Simulation summary

ωB97X-D3(BJ) gives the gas-phase abstraction Ni(N,N,N',N'-tetramethylethylenediamine)Cl2 + O → Ni(CH3N(CH2)CH2CH2N(CH3)CH3)Cl2 + OH (tmeda: tetramethylethylenediamine) a O-H distance (new bond in the second product) of 0.98 Å, a O-H Mayer bond order (new bond in the second product) of 0.99 and a Hirshfeld charge on the O in the second product of -0.17 e. HSE06 on r²SCAN+rVV10 geometries predicts that wurtzite ZnO with 8.33% Li and 8.33% B on the cation sublattice (zero stress, single Zn40Li4B4O48 SQS, lowest-energy unconstrained switching path found, 48 f.u. reversed) has a calculated band gap (at the transition state) of 2.65 eV. HSE06 gives an N vacancy with added F near the Al2O3/Al0.25Ga0.75N(0001) interface (1.5 Å inside Al0.25Ga0.75N from interface 1, Al2O3/Al0.25Ga0.75N on the (0001) Ga face) (remark: one site in one model; a metastable level; this method missed its lab check) a transition level above valence band of Al0.25Ga0.75N (+2/+1) of 2.82 eV and a transition level above valence band of Al0.25Ga0.75N (+1/0) of 2.16 eV. r2SCAN gives a lanthanum atom occupying an aluminum lattice site (La_Al) in Ta2AlC (P63/mmc) (remark: not checked against measurements) a solution energy (against bulk La and bulk Al) of 3.61 eV. binary-encounter-Bethe (BEB) theory on G0W0 levels//ωB97X-D3(BJ) gives gaseous Mg(iPr)2 (name: diisopropylmagnesium) (remark: not checked against measurements) a total electron-impact ionization cross section at 8 eV of 0.0390 Å², a total electron-impact ionization cross section at 10 eV of 0.713 Å², a total electron-impact ionization cross section at 12 eV of 1.69 Å², a total electron-impact ionization cross section at 15 eV of 4.32 Å², a total electron-impact ionization cross section at 20 eV of 9.59 Å² and a total electron-impact ionization cross section at 30 eV of 16.6 Å². r²SCAN+rVV10 gives HfO2 + 12.5 at.% Y (cation basis), orthorhombic Pbca, antipolar, with 3.12% of O sites empty to balance the dopant charge (in-plane lattice fixed to the polar phase's (111) plane at +2% biaxial strain, most stable orientation of this phase, one Hf28Y4O62 special quasirandom structure) (remark: not checked against measurements) an energy relative to the polar Pca21 film of -13.0 meV per formula unit. HSE06 on r²SCAN geometries predicts that a Zn atom (bonded to 3 O; to 4 O without the defect; 1.81 Å from the defect) at an O vacancy (charge 0; the missing O was bonded to 1 Ga and 2 Zn; nearest metals Ga at 1.4 Å, Zn at 1.5 Å, Zn at 1.8 Å, Ga at 3.3 Å and Ga at 3.4 Å) in amorphous Ga-Zn-O with Ga:Zn = 1:1 (remark: such values missed their lab check; a learned potential made the glass; the sign means little, as η is near 1) has a quadrupole coupling C_Q of ⁶⁷Zn of -25.5 MHz. HSE06 gives Al on Hf's site near the interface of amorphous HfO2 on amorphous InGaZn4O7 (1.0 Å into the amorphous HfO2 from interface 1, at a site bonded to 5 O) (remark: one site in one model) a net spin moment (charge state 0) of 1 μB, a length of the Al atom's shortest bond, to O (charge state 0) of 1.757 Å, an intrinsic atomic orbital (IAO) charge of the Al atom (charge state 0) of 1.20 e and a largest Hirshfeld spin of one atom, on O (charge state 0) of 0.50 μB. r2SCAN predicts that a Zn atom (bonded to 4 O; 3.01 Å from the defect) at interstitial H (charge -1; as H on metal; nearest metals Zn at 1.6 Å, Zn at 2.2 Å, Zn at 2.7 Å, In at 2.8 Å and Zn at 3.0 Å) in amorphous In-Zn-O with In:Zn = 2:1 (remark: such values missed their lab check; a learned potential made the glass; usually not the lowest form at this charge; includes a lasting rearrangement of the glass) has a quadrupole coupling C_Q of ⁶⁷Zn of 16.2 MHz and a field-gradient asymmetry η of 0.27. LAK on r²SCAN geometries predicts that an O atom (neighbours Ga at 1.90 Å (which has 4 O), Ga at 1.94 Å (4 O), Zn at 2.00 Å (4 O), Zn at 2.22 Å (4 O); 2.38 Å from the defect) at an O vacancy with one H 2.4 Å away (charge -1; as H on metal; the missing O was bonded to 3 Ga; the metals nearest to the vacant site are Ga at 1.5 Å, Ga at 1.7 Å, Ga at 2.1 Å, Ga at 3.1 Å and Zn at 3.4 Å) in amorphous Ga-Zn-O with Ga:Zn = 5:1 (remark: such values missed their lab check; a learned potential made the glass; metals trap two of the electrons) has a quadrupole coupling C_Q of ¹⁷O of 3.49 MHz and a field-gradient asymmetry η of 0.52. HSE06 (partly with r²SCAN force constants) + T-matrix and Boltzmann transport gives an arsenic atom occupying an oxygen lattice site (As_O) in bixbyite In2O3 (q = +3, off-site relaxation to a geometry resembling As_i + neighboring vacancy, w/o free-carrier scattering) (remark: the same calculation in r2SCAN missed its lab check on dopants that give free carriers; the defect's scattering is probably a little low) a threshold defect concentration (lowering the lattice thermal conductivity at 300 K by 10%) of 7.8e+18 cm⁻³ and a threshold defect concentration (lowering the lattice thermal conductivity at 300 K by 50%) of 1.5e+20 cm⁻³. rev-vdW-DF2 predicts that N in a subsurface interstitial site below the Al-terminated (110) face of TiAl in the γ phase (indices of the four-atom cell, the most weakly bound atom of an adsorbed layer of 4.4 N atoms/nm² (3 per cell), with the others left on the surface, most stable site up to 2.15 Å deep) has a vibrational frequency of N in the fixed host (lowest of three modes) of 398 cm⁻¹, a vibrational frequency of N in the fixed host (middle of three modes) of 520 cm⁻¹ and a vibrational frequency of N in the fixed host (highest of three modes) of 606 cm⁻¹. ωB97M-V/SMD//B3LYP-D4 gives the second transition state for H2O cleaving the Si-Si bond of the Si model cluster Si(SiH3)F2-SiH3 in water (6 further explicit waters, in pure water, associative path; at this point: Si-Si breaks) a Si-Si Wiberg bond order (bond to the leaving group) of 0.12, an intrinsic atomic orbital charge on the central Si of 1.59 e and an intrinsic atomic orbital charge on the leaving Si of -0.28 e. r2SCAN gives a free-standing 0.68 nm thick (11-20) film of Ru (P63/mmc) (5 atomic layers, with 5 N atoms/nm² adsorbed in an ordered layer on the top face) (remark: magnetic here, unlike the bulk, perhaps spuriously; functionals differ widely on its moments) a density of states at the Fermi level (per atom of the conductor) of 1.22 states/(eV atom). r²SCAN on r²SCAN+rVV10 geometries predicts that a surface Ga atom (bonded to 2 As, and to O of the adsorbate; 0.8 Å below the adsorbate-free surface's top heavy atom) beside adsorbed atomic O on bare In0.5Ga0.5As(110) (coverage 0.69 per nm²) (remark: the alloy is an ordered stand-in; a bond of the surface opens) has a Bader charge of Ga (ground state) of 0.99 e and a Bader charge of Ga (with the core hole, counting its charge) of 1.00 e. r²SCAN+rVV10 predicts that 4H-SiC(000-1), with one H on each top C atom, after adsorbing 12.2 H per nm² (0.98 nm² cell) (remark: a rebuilt layer, which a real surface needn't reach; on the hexagonally stacked one of this polytype's two terraces; this method missed its lab check on level shifts) has a highest occupied level of the slab's upper half (relative to vacuum) of -4.81 eV and a lowest unoccupied level of the slab's upper half (relative to vacuum) of -1.88 eV.